Calculated properties

- cubic RhPdCuIn [F-43m]: r²SCAN In 5s orbital occupancy per atom 1.1, barycentre of the filled part of the In 5s band referenced to the Fermi energy -6.32 eV, In 5p orbital occupancy per atom 2.1, barycentre of the filled part of the In 5p band referenced to the Fermi energy -3.66 eV